Simulation summary

We ran RPBE on rescaled r²SCAN geometries on Br_i migration in tantalum nitride (P-6m2) (resting state: Br_N + kicked-out N) (remark: not checked against measurements; the small cell strains the interstitial, raising its energy; the small cell strains the saddle, raising its energy; a lower path may have been missed; reaching this path from the most stable site may cost more) and found that its classical migration barrier in the [001] direction (no zero-point correction) is 4.85 eV and its diffusion barrier along [001] with r2SCAN zero-point correction is 4.83 eV.
We ran LAK on r²SCAN geometries on an O atom (bonded to 2 In and 2 Ga; 3.32 Å from the defect) at an O vacancy holding one H (charge -1; as H on metal; the missing O was bonded to 1 In and 2 Ga; nearest metals Ga at 1.6 Å, In at 1.7 Å, Ga at 2.2 Å, Ga at 3.3 Å and In at 3.4 Å) in amorphous In-Ga mixed oxide with a molar In-to-Ga ratio of 1:5 (remark: such values missed their lab check; a learned potential made the glass; metals trap two of the electrons, and in HSE06 such forms are almost never as stable as charge +1; includes a lasting rearrangement of the glass) and found that its ¹⁷O quadrupole coupling constant (C_Q) is 2.34 MHz.
We ran LAK on r²SCAN geometries on an O atom (bonded to 1 In and 2 Ga at 1.85 to 2.23 Å) in non-crystalline In–Ga–Zn oxide with [In]:[Ga]:[Zn] = 2:3:1 (pristine, quenched model 4) (remark: such values missed their lab check; a learned potential made the glass) and found that its ¹⁷O quadrupole coupling constant (C_Q) is 4.28 MHz.
We ran r²SCAN+rVV10 on the band of the torsion of CH3 bonded to C (mixed with the skeletal bend at N bonded to two C and Si; one mode per cell) at the reacting site before the step O-H* + O-SiH2(NEt2)* → (O)2SiH2* + HNEt2 (earlier: SiH2(NEt2)2 binds at O-H and loses NEt2 as HNEt2) on InGaZnO4 (amorphous, surface OH: 6.9 nm⁻²) (computational cell 1.2 nm² in area) (remark: not checked against measurements; one small patch, and a learned potential made the glass) and found that its IIR per cell (E ⊥ surface) is 0.0 km/mol.
When gas-phase ligand exchange between NbI5 and BCl3 to form NbClI4 and BCl2I is calculated with ωB97X-D3(BJ), the first reactant's reacting Nb–I bond length is 2.60 Å, the MBO of the reacting Nb–I bond in reactant 1 is 1.27, the Hirshfeld atomic charge on niobium in reactant 1 is 0.46 e, the second reactant's reacting B–Cl bond length is 1.74 Å, the Mayer bond order of the second reactant's reacting boron–chlorine bond is 1.33 and the charge on the boron centre in the second reactant by Hirshfeld partitioning is 0.16 e.
We ran DLPNO-CCSD(T)/CBS//B3LYP-D4 plus ωB97M-V/SMD solvation on aqueous H2O2 oxidation of the Si-C bond in a Si(OH)2F-CH3 cluster representing low-k SiCOH (3 more waters included explicitly, 1 mol dm⁻³ etchant, oxidation proceeds stepwise) (remark: this method missed its lab check; the change with temperature is unreliable) and found that its log10 k (Eyring, per bond, k in s⁻¹, 80 °C, 1 M etchant) is -12.2.
When the reaction 3.362 W(s) + CH3CH(CH3)OH(g) → 0.02128 W17O47(s) + 3 WC(s) + 4 H2(g) is calculated with RPBE//rev-vdW-DF2 (remark: not checked against measurements), the ΔE_rxn (electronic) is 0.18 eV, the Gibbs free energy change at 200 °C for gaseous reactants and products each at 1 bar is -2.07 eV, the Gibbs free energy change at 300 °C for gaseous reactants and products each at 1 bar is -2.36 eV and the Gibbs free energy change at 400 °C for gaseous reactants and products each at 1 bar is -2.65 eV.
When an added Mg atom in a-Na2Si2O5 (εF = Eg/2, referenced to the VBM) is calculated with r²SCAN+rVV10 on r²SCAN geometries (remark: not checked against measurements; a learned potential made the glass), the minimum-energy charge state q is 2 e.
We ran r²SCAN+rVV10 on a Hf atom (bonded to 4 Cl, and to 2 O of the surface) of intact adsorbed HfCl4 on hydroxylated monoclinic HfO2(-111), with 2.3 terminal OH, 2.3 bridging OH and 2.3 H2O per nm² (coverage 0.76 per nm²) (remark: a bond of the surface opens) and found that its shortest Hf–Cl bond is 2.37 Å, its max. Hf-Cl bond distance is 2.52 Å, its distance from Hf to the nearest surface O atom is 2.11 Å, its Hf-O bond length to surface (max) is 2.16 Å and its vertical position with respect to the top non-H surface atom prior to adsorption is 0.9 Å.
When Mo on the Al site in rhombohedral perovskite lanthanum aluminate (growth conditions chosen to minimise the dopant's formation energy, chemical potentials of 0 eV (Mo) and -3.65 eV (Al) referenced to the elements) is calculated with r²SCAN with HSE06 band edges (remark: the defect may not keep this charge in a larger cell; not checked against measurements), the energy of formation for net charge -2 with the electron chemical potential at the VBM is 11.96 eV and the energy of formation for net charge -3 with the electron chemical potential at the VBM is 17.64 eV.
When SiH4 on Co/Si-terminated CoSi(100) with preadsorbed Cp (1.9 nm⁻²) (slab area 1.56 × 10⁻¹⁴ cm² per cell) is calculated with RPBE//rev-vdW-DF2 (remark: the same calculation in rev-vdW-DF2 missed its lab check on clean surfaces), the ΔE_ads (negative for stable adsorption) is -0.59 eV.
When Pd on the In site in zinc-blende indium phosphide (F-43m) (μ_tot(q = 0) = 3 μB, μ_tot(q = -1) = 2 μB) is calculated with DFT (r2SCAN) (remark: the spin is unsure; such energies were too low in their lab check), the vertical transition energy for radiative electron capture, initial charge state 0 is 0.34 eV, the E_abs for electron photoemission to the conduction band from q = -1 (vertical) is 0.63 eV, the vertical transition energy for radiative hole capture, initial charge state -1 is 0.40 eV and the Franck-Condon photoionization energy for hole release from charge 0 is 0.69 eV.
When Re_4 cluster on β-Si3N4(10-10) with 4.5 NH2 and 4.5 NH groups per nm² (putative global minimum, unreacted with the surface) is calculated with DFT (PBEsol) (remark: the same calculation in r2SCAN+rVV10 missed its lab check; may include a change of the surface itself; rests on an intact structure that is metastable against reacting with the surface), the energy released per atom when isolated adatoms aggregate into the cluster (positive if exothermic) is 4.29 eV, the E_form per atom (vs. bulk metal) is 3.82 eV, the per-atom atomisation energy of the adsorbed cluster into gas-phase atoms, leaving the clean slab is 4.96 eV and the E_2 + E_2 − EN (adsorbed clusters, N the total number of atoms) is 5.66 eV.
We ran r²SCAN on r²SCAN+rVV10 geometries on an unsupported 6-cation-layer (111) slab cleaved from ferroelectric o-ZrO2 (Pca21) (polar axis c, with 1 × (OH⁻ added on the positive face and H⁺ added on the negative face), doped with 2 N for O and 1 O vacancy per 46 Å² cell, dopants in the outermost cation layer at the polarization's positive face) (remark: not checked against measurements; includes a lasting rearrangement of the host; sensitive to the arrangement of H) and found that its change in E_vac(positive polar face) − E_vac(negative polar face) due to doping is -0.23 eV.
We ran r²SCAN molecular dynamics on one impact of a neutral 50 eV Kr atom on Si(100)-(2×1):Cl with one Cl per dimer Si atom (normal-incidence trajectory, lateral offset 1.91 Å from Si (1.2 Å below top) and 0.14 Å from Si (2.5 Å below top), T = 0 K, depths from the top host atom (positive into the slab)) (remark: one trajectory, not a mean) and found that its Ek(projectile) at t = 796.2 fs is 2.08 eV.
When Al(C2H5)(ads) on NiAl(100) with Al termination is calculated with r²SCAN+rVV10//rev-vdW-DF2 (remark: the same calculation in rev-vdW-DF2 missed its lab check), the energy of formation from Al(s), CH4(g) and H2(g) is 0.34 eV.
When CO/GaAs(100)-(2×2), As dimers with one H apiece (non-dissociative adsorption, θ = 0.78 nm⁻²) is calculated with RPBE-D3//r²SCAN+rVV10 (remark: not checked against measurements), the binding energy to the surface (negative if bound) is -0.20 eV.
When an N dangling-bond site backed by two Si with F added, close to the Si3N4/polar-GaN interfaces (interface 2, GaN (000-1) (N face)/amorphous Si3N4, d = 1.8 Å into the Si3N4) is calculated with hybrid DFT (HSE06) (remark: one site in one model; the site was built around H, so may be tight; a lower structure may be missing; the passivant doesn't stay bonded at the defect; the defect moves or rebonds away from this site; not checked against measurements), the final-minus-initial energy of the passivation reaction, exchanging atoms with molecular F2, at EF = Ev + Eg/2 of GaN is -2.41 eV and the energy of passivation by HF with release of 1/2 H2 (exothermic if negative), Fermi level at mid-gap of GaN is 0.50 eV.
When a single F atom adsorbed on monolayer MoTe2 is calculated with transition-state theory on rev-vdW-DF2 with r²SCAN+rVV10's prefactor (remark: the same calculation in r2SCAN+rVV10 missed its lab check on barriers), the rate constant k_hop(25 °C) per path, easiest direction is 8.3e+10 s⁻¹ and the rate constant k_hop(100 °C) per path, easiest direction is 2.1e+11 s⁻¹.
We ran DFT (r2SCAN) on the N-Cl pair (N_Se–Cl_Se) in 2H-tungsten diselenide (P63/mmc) (2H polytype, at the measured lattice, charge 0, C3v symmetry, atom: the defect's N, with 3 W as neighbours) and found that its largest wavenumber from the one-atom partial Hessian (rest of the lattice frozen) is 605 cm^-1, its single-atom vibrational frequency along the axis of intermediate stiffness with all other atoms frozen is 601 cm^-1 and its single-atom vibrational frequency in the softest direction with all other atoms frozen is 553 cm^-1.
We ran r²SCAN+rVV10 on a top La atom (originally bonded to 8 Cl) carrying 3 C2H5 (the surface has 3 Cl fewer) on (10-10) facet of LaCl3 (periodic surface cell, 1.96 nm² in area) and found that its Bader charge of the La atom is 2.01 e, its total Bader charge on the ligands is -1.66 e, its outward movement of the La atom is 0.11 Å, its minimum La-surface bond length is 2.88 Å and its number of surface atoms still bonded to the La atom is 5.
We ran DFT (PBEsol) on one Au atom adsorbed on the Ti(0001) slab with an applied equibiaxial tensile strain of 3% and found that its minimum adatom–Ti distance at the TS of the lowest-barrier hop is 2.59 Å, its height h at the TS of the most favorable hop, above the top atom of the clean surface is 1.90 Å and its magnitude of the adatom's Hirshfeld spin moment at the transition state of the lowest-barrier hop is 0.02 Bohr magnetons.
When a surface Ta atom (bonded to H and 10 Ta, and to 2 Si of the adsorbate; 0.1 Å above the adsorbate-free surface's top heavy atom) beside reacted trisilylamine (split into H3NSi3 (on Ta) and 6 × H (on Ta)) on bare Ta(110) surface (θ = 0.81 nm⁻²) is calculated with r²SCAN ΔSCF on r²SCAN+rVV10 geometries (remark: its lab check passed, but had no case like this; other products may be lower), the Ta 4f7/2 binding energy (referenced to the Fermi level, calibrated to one measured line) is 21.98 eV, the Ta 4f7/2 core-level shift with respect to the substrate line is 0.42 eV, the initial-state component of the Ta 4f7/2 binding energy shift with respect to the substrate line is 0.41 eV and the final-state term of ΔEB(Ta 4f7/2) relative to the substrate peak is 0.01 eV.
We ran DFT-LDA on layered hexagonal (held flat) ZnO with Ga on 12.5% of the cation sites and compensating vacancies on 6.25% of the cation sites (stress-free, one quasi-random Zn39Ga6O48 cell) (remark: not checked against measurements) and found that its energy above the wurtzite phase is 74.1 meV per formula unit.
We ran r²SCAN on HSE06 geometries on Mn on Y's site in cubic Y2O3 (Ia-3) (charge +1, spin 3/2, on the Y site with 6 O at a mean 2.28 Å, about S6 symmetry, nucleus: Y with 6 O at 2.24 to 2.37 Å, 3.44 Å from the atom with the most spin, mean of 6 alike) (remark: hardly checked against measurements for such a metal; the isotropic part lacks core polarization) and found that its ⁸⁹Y Fermi contact coupling a_iso is -2.25 MHz and its Y-89 axial HFCC b (A∥ = a_iso + 2b) is -0.26 MHz.
We ran DFT (r2SCAN) on K on the Hf site in HZO (P-1) (atomically ordered alloy) and found that its unpaired-spin count for q = +1 is 0.0, its unpaired-spin count for q = -1 is 0.0, its unpaired-spin count for q = -2 is 1 and its unpaired-spin count for q = -3 is 0.0.
We ran detailed balance with unit sticking on optB88-vdW//rev-vdW-DF2 on AlH2(CH3O) on aluminum-terminated D0₂₃-structured ZrAl3(110) (remark: the same calculation in rev-vdW-DF2 missed its lab check on binding energies) and found that its log10(k_des/s⁻¹) at 200 °C is -8.0, its log10(k_des/s⁻¹) at 300 °C is -3.6 and its log10(k_des/s⁻¹) at 400 °C is -0.5.
When the gas-phase protonolysis of the hfac ligand of Rh(hfac)(CO)2 by CH3OH, forming Rh(CH3O)(CO)2 and Hhfac (Hhfac: hexafluoroacetylacetone (enol), hfac: hexafluoroacetylacetonate) is calculated with PW6B95-D3(BJ)//ωB97X-D3(BJ) (remark: the same calculation in ωB97M-V missed its lab check on transition metals' reaction enthalpies), the enthalpy change from reactants to products at 298 K is 160.9 kJ/mol.
When Sn on Ge's site next to interstitial H in diamond-cubic Ge (Fd-3m) (at the measured lattice, charge 0, spin 1/2, about C3v symmetry, nucleus: Ge with 1 H at 1.64 Å, 3 Ge at 2.45 Å and 1 Sn at 2.84 Å, 2.84 Å from the atom with the most spin) is calculated with r²SCAN on HSE06 geometries (remark: this charge is never the stable one; sensitive to the k-mesh; rough, as it's sensitive to the k-mesh; the isotropic part lacks core polarization), the a_iso(⁷³Ge) is 10.2 MHz and the ⁷³Ge dipolar hyperfine constant T (A∥ = a_iso + 2T) is 1.62 MHz.
When interstitial O near the interface of amorphous HfO2 on amorphous In2O3 (2.5 Å into the amorphous HfO2 from interface 1, bonded to 2 Hf + 1 O at charge +2, bonded to 3 Hf at charge -2) is calculated with DFT (r2SCAN) (remark: one site in one model; its depth differs with its charge; the same calculation in HSE06 missed its lab check), the U_eff (q = +1) is -0.41 eV.
When adsorbed Pd atom (Pd_ad) on free-standing monolayer 1T-ZrSe2 is calculated with hybrid DFT (HSE06) (remark: the carrier is lower when delocalised; one charge is never the lowest in HSE06 (negative U); such values missed their lab check), the (+2/+1) defect level above the top of the valence band is -0.27 eV, the (+2/+1) defect level below the bottom of the conduction band is 1.47 eV and the Fermi-level position of the +2/+1 charge-state transition, with the vacuum level as zero is -6.44 eV.
We ran rev-vdW-DF2 on CH3CH2OH adsorbed on Ir(111) precovered with 1.9 hfac per nm² (1.61 nm² cell, hfac: hexafluoroacetylacetonate) and found that its shortest adsorbate-to-substrate O–Ir bond distance is 2.17 Å, its r_max(C–H), adsorbate-internal bonds is 1.11 Å, its intramolecular C–C bond length of the adsorbed species is 1.51 Å, its C–O bond length in the adsorbate is 1.47 Å and its O–H bond length in the adsorbate is 1.00 Å.